Computed values

formula & space group & case & functional & result \\
\hline
Ta₂Mn₄O₉ & P3̄c1, #165 & - & harmonic phonons in HSE06 (as a correction to r2SCAN's, with PBEsol+U's Born charges) & root-mean-square displacement of O along one axis at 298 K by HSE06 0.081 Å; mean frequency of O's phonons by HSE06 433 cm⁻¹ \\
Fe6CoGe & P4/mmm & (112) surface & DFT (r2SCAN) & work function 4.73 eV \\